Compound; Space group; System; Functional; Result; lab value
SbTeI; C2/m; -; rev-vdW-DF2; "mass density 5.87 g/cm^3; energy relative to competing phases 10 meV per atom"; SbTeI (Pnma): density 5.96 g/cm³ (298 K, X-ray)
TlGeI2Cl; Cm; -; r2SCAN+rVV10; "mass density 5.12 g/cm^3; energy relative to competing phases 57 meV per atom; cohesive energy (E_coh) 2.76 eV per atom"; -
Bi2MgI2; R-3m; -; r2SCAN+rVV10; "mass density 6.40 g/cm^3; energy relative to competing phases 35 meV per atom; cohesive energy (E_coh) 2.66 eV per atom; N(EF) 0.07 per eV per atom"; -
NaGeClF2; P21/m; -; r2SCAN+rVV10; "mass density 3.06 g/cm^3; energy relative to competing phases 80 meV per atom; cohesive energy (E_coh) 3.83 eV per atom"; -
chalcopyrite MgGeP2; -; -; DFT-r2SCAN; "mass density 2.99 g/cm^3; energy relative to competing phases 4 meV per atom; cohesive energy (E_coh) 3.49 eV per atom"; MgGeP2 (sphalerite, F-43m): density 2.92 g/cm³ (298 K, X-ray)
SrPt2Cd2; P4/mmm; -; DFT-r2SCAN; "mass density 10.31 g/cm^3; energy relative to competing phases 13 meV per atom; cohesive energy (E_coh) 3.70 eV per atom; N(EF) 0.34 per eV per atom"; -
Re3SnSbAs5; Fmm2; -; r2SCAN+rVV10; "mass density 10.92 g/cm^3; energy relative to competing phases 5 meV per atom; cohesive energy (E_coh) 4.65 eV per atom"; -
Li3(N3)2Cl; C2/m; -; r2SCAN+rVV10; "mass density 1.97 g/cm^3; cohesive energy (E_coh) 4.07 eV per atom"; -
β-MgPd3; Pm-3m; -; DFT-r2SCAN; "mass density 9.39 g/cm^3; energy relative to competing phases 8 meV per atom; cohesive energy (E_coh) 3.97 eV per atom; N(EF) 0.91 per eV per atom"; -
Na3PO4; P21/m; -; DFT-r2SCAN; "mass density 2.57 g/cm^3; cohesive energy (E_coh) 4.60 eV per atom"; Na3PO4 (P-421c): cohesive energy 3550.7 kJ/mol (enthalpy of atomisation at 298 K)
PtThTe; I4/mmm; -; DFT-r2SCAN; "mass density 11.64 g/cm^3; energy relative to competing phases 113 meV per atom; cohesive energy (E_coh) 5.89 eV per atom; N(EF) 0.30 per eV per atom"; -
tetragonal MnFeAs; P4/nmm; -; DFT-r2SCAN; "mass density 7.02 g/cm^3; energy relative to competing phases 7 meV per atom; cohesive energy (E_coh) 3.88 eV per atom; N(EF) 0.04 per eV per atom"; -
Ni2PdCd2Zn; P4/mmm; -; DFT-r2SCAN; "mass density 9.89 g/cm^3; cohesive energy (E_coh) 3.03 eV per atom; N(EF) 0.417 per eV per atom"; -
SrCuSi; P213; -; DFT-r2SCAN; "mass density 4.48 g/cm^3; energy relative to competing phases 36 meV per atom; cohesive energy (E_coh) 3.82 eV per atom; N(EF) 0.36 per eV per atom"; -
Sr6GaGe; P-6; NM calculation; DFT-r2SCAN; "mass density 3.60 g/cm^3; N(EF) 0.411 per eV per atom"; -
Y3Ag3Hg2; P-62m; -; r2SCAN+rVV10; "mass density 8.80 g/cm^3; cohesive energy (E_coh) 3.35 eV per atom; N(EF) 0.77 per eV per atom"; -
BaAg2CuTe3; P21/m; -; DFT-r2SCAN; "mass density 6.87 g/cm^3; cohesive energy (E_coh) 3.26 eV per atom; N(EF) 0.074 per eV per atom"; -
LuCuZnIn; F-43m; -; DFT-r2SCAN; "mass density 9.73 g/cm^3; energy relative to competing phases 82 meV per atom; cohesive energy (E_coh) 3.35 eV per atom; N(EF) 0.25 per eV per atom"; -
BaNi2Ge; P63/mmc; -; DFT-r2SCAN; "mass density 6.62 g/cm^3; energy relative to competing phases 40 meV per atom; cohesive energy (E_coh) 4.18 eV per atom; N(EF) 0.72 per eV per atom"; -
FeNiSn4; I422; -; DFT-r2SCAN; "mass density 8.56 g/cm^3; energy relative to competing phases 151 meV per atom; cohesive energy (E_coh) 3.65 eV per atom; N(EF) 0.43 per eV per atom"; -
Ce3ThN4Te2; P4mm; -; DFT-r2SCAN; "mass density 7.65 g/cm^3; energy relative to competing phases 4 meV per atom; cohesive energy (E_coh) 6.02 eV per atom"; -
NaLi2PH2; Pmc21; -; DFT-r2SCAN; "mass density 1.48 g/cm^3; energy relative to competing phases 39 meV per atom; cohesive energy (E_coh) 2.50 eV per atom"; -
AgHgPb4; I422; -; DFT-r2SCAN; "mass density 11.41 g/cm^3; cohesive energy (E_coh) 2.40 eV per atom; N(EF) 0.443 per eV per atom"; -
Li5Al6H4; R-3m; -; r2SCAN+rVV10; "mass density 1.89 g/cm^3; cohesive energy (E_coh) 2.91 eV per atom; N(EF) 0.162 per eV per atom"; -
LiCo2P2; I4/mmm; -; DFT-r2SCAN; "mass density 5.06 g/cm^3; energy relative to competing phases -11 meV per atom; cohesive energy (E_coh) 4.18 eV per atom; N(EF) 0.43 per eV per atom"; -
SrSbSe2F; P4/nmm; -; r2SCAN+rVV10; "mass density 5.36 g/cm^3; energy relative to competing phases -3 meV per atom; cohesive energy (E_coh) 4.10 eV per atom; N(EF) 0.01 per eV per atom"; -
BiSbCl2; C2/m; -; r2SCAN+D4; "mass density 5.33 g/cm^3; energy relative to competing phases 39 meV per atom"; -
TaB; Pnma; -; DFT-PBEsol; "mass density 14.32 g/cm^3; N(EF) 0.19 per eV per atom"; TaB (orthorhombic, Cmcm): density 14.2 g/cm³ (298 K)
SrSnSe2; Pm; -; r2SCAN+rVV10; "mass density 5.14 g/cm^3; cohesive energy (E_coh) 4.12 eV per atom"; -
AgBr4; R-3m; -; vdW-DF3-opt2; "mass density 4.75 g/cm^3; energy relative to competing phases 36 meV per atom; N(EF) 1.24 per eV per atom"; -
YAlSe3; C2/m; -; rev-vdW-DF2; "mass density 4.37 g/cm^3; energy relative to competing phases 65 meV per atom"; -
NbW; P4/nmm; -; DFT-r2SCAN; "mass density 13.67 g/cm^3; energy relative to competing phases 18 meV per atom; cohesive energy (E_coh) 7.24 eV per atom; N(EF) 0.56 per eV per atom"; -